DFT results

r2SCAN+D3(BJ)-ATM gives Sr3CaBr8 in I4/mmm (remark: doubtful) a CBM effective mass of 0.60 m₀.

GGA-PBEsol gives ScAsO4 in Cmmm, #65 a CBM effective mass of 0.34 m₀.

GGA-PBEsol gives Sr3PbS4 in P4/mmm a CBM effective mass of 0.21 m₀.

r2SCAN+SOC gives AgAl2AsSe2 in I-4m2 a CBM effective mass of 0.18 m₀.

DFT-LDA predicts that Cs2RbNbSe3Te in Cm, #8 has a CBM effective mass of 1.11 m₀.

DFT-LDA predicts that BeZn3SeTe3 in Cm, #8 has a CBM effective mass of 0.12 m₀.

AM05 predicts that half-Heusler TiIrSb in F-43m has a CBM effective mass of 0.62 m₀.

r2SCAN meta-GGA gives RbVOBr2Cl2 in C2, #5 (remark: doubtful) a CBM effective mass of 3.10 m₀.

r2SCAN meta-GGA gives KNaMg2Sn4O10F2 in C2/m, #12 a CBM effective mass of 0.44 m₀.

HISS+SOC predicts that LiSrP in P4/nmm, #129 has a CBM effective mass of 0.28 m₀.

r2SCAN meta-GGA predicts that Ag2CuTaTe4 in P-42m, #111 has a CBM effective mass of 1.03 m₀.

r2SCAN+D3(BJ) gives Al4PAs2Sb in P-4m2, #115 a CBM effective mass of 0.32 m₀.

r2SCAN+SOC gives NaLaRuH6 in F-43m a CBM effective mass of 0.76 m₀.

EV93 predicts that BaIn2O4 in I4_1/amd, #141 has a CBM effective mass of 0.35 m₀.

MVS predicts that AlB2AsPSb in Cm, #8 (remark: doubtful) has a CBM effective mass of 0.31 m₀.

HSE06 hybrid DFT gives Al2S2Te in I4_1md, #109 a CBM effective mass of 0.50 m₀.

r2SCAN meta-GGA gives Ba2PdSe in R-3m, #166 a CBM effective mass of 0.32 m₀.

r2SCAN meta-GGA predicts that MgSnPSb in I2_12_12_1, #24 has a CBM effective mass of 0.12 m₀.

GGA-PBEsol predicts that Ag3In2I5 in C2/m (remark: doubtful) has a CBM effective mass of 0.34 m₀.

PBEsol+D3(BJ) gives In2Se2S in Cm, #8 a CBM effective mass of 0.11 m₀.

mBJ predicts that Sr2Sc2O5 in C2/m, #12 has a CBM effective mass of 2.46 m₀.

r2SCAN meta-GGA gives NaLi2BiBr6 in R3, #146 a CBM effective mass of 1.01 m₀.

TASK gives Sn2PtS4Se2 in P3m1, #156 a CBM effective mass of 0.47 m₀.

vdW-DF-cx predicts that TlVBr6 in C2/m has a CBM effective mass of 1.27 m₀.